Computed values

Calculations on gold on the palladium site (AuPd) in Ti2IrPdCu2Al2 (No. 115) (1 out of 4) with SG4 yield an average DOS within approximately ±0.4 eV of the Fermi level of 0.519 states/eV per atom.

With r2SCAN-L, we obtain for ordered BaMo0.5W0.5O3 (No. 225) an average DOS within approximately ±0.4 eV of the Fermi level of 0.236 states/eV per atom, a spin polarisation in the vicinity of the Fermi level of -33.68 %, a largest local spin magnetic moment μ_spin of 1.887 μB and a formation energy referenced to the Pm-3m phases of BaMoO3 and BaWO3 of -48.08 meV atom⁻¹.

Calculations on a neutral tin-on-scandium antisite (SnSc) (site 2 of 2) in Sc2ZnSnN4 (No. 6) (calculated in a cell of 32 atoms) with HSE06 yield a computed max. energy gap near EF of 1.693 eV and a computed energy of the lowest unoccupied state relative to the highest occupied state of 0.000 eV.

Calculations on a (10-10)-oriented NbMo6 surface (No. 148) (6.8 Å thick layer) with PBEsol yield an average DOS within approximately ±0.2 eV of the Fermi level of 1.072 states/eV per atom.

Calculations on a (010)-oriented Hf2S3 surface (No. 12) (21.2 Å thick layer) with WC yield an average DOS within approximately ±0.2 eV of the Fermi level of 0.338 states/eV per atom.

With HSE06, we obtain for P substituting for Te (7-fold site) in Sc7Si2Te2 (Imm2) (1 in 6) a substitutional energy of -0.3 eV.

With PET-OMAD-S (machine-learned potential), we obtain for gallium on the aluminum site (GaAl) (site 5 of 5) in ordered AlP0.8Sb0.2 (No. 8) (1 out of 25) a substitutional energy of 0.2 eV.

Calculations on palladium on the germanium site (PdGe) in alpha-PbO2-type germanium dioxide (No. 60) (1 out of 8) with PBEsol yield a substitutional energy of 4.1 eV.

With r2SCAN, we obtain for a (010)-oriented double perovskite Ca2NiWO6 surface (8.3 Å thick layer) a largest local spin magnetic moment μ_spin of 1.679 μB.

Calculations on a neutral titanium-on-copper antisite (TiCu) in Ti3Cu (No. 223) (calculated in a cell of 32 atoms) with PBEsol yield an average DOS within approximately ±0.4 eV of the Fermi level of 1.315 states/eV per atom.

With HSE06, we obtain for a neutral nickel-on-copper antisite (NiCu) (next to 8 Cu and 2 Ni) in LaNiCu11 (No. 2) (calculated in a cell of 26 atoms) an average DOS within approximately ±0.4 eV of the Fermi level of 0.287 states/eV per atom.

With PBEsol, we obtain for the neutral copper interstitial (Cu(i)) in germanium selenide (GeSe) (No. 8) (Ge-rich case, periodic cell with 30 atoms) a defect formation energy of 0.7 eV.

Calculations on La4NP2Sb (Cmcm) with SG4 (remark: doubtful: it includes the strain energy of another functional's geometry) yield a formation energy per atom of -1.4 eV atom⁻¹.

With PBEsol, we obtain for a neutral zinc vacancy defect (VZn) (9-fold site) in Sr3Zn8Ga3 (No. 2) (28-atom supercell, elemental reference states) (remark: doubtful: a label or description may not fit the structure that was computed) a defect formation energy of 0.6 eV.

With BLYP, we obtain for a neutral copper vacancy defect (VCu) in Ba2CuF6 (No. 64) (36-atom supercell, elemental reference states) (remark: doubtful: it includes the strain energy of another functional's geometry) a defect formation energy of 3.7 eV.

Calculations on Rh substituting for Co in ZrIrCo4 (F-43m) (1 in 16) with optB88-vdW (remark: doubtful: it includes the strain energy of another functional's geometry) yield a substitutional energy of 0.2 eV.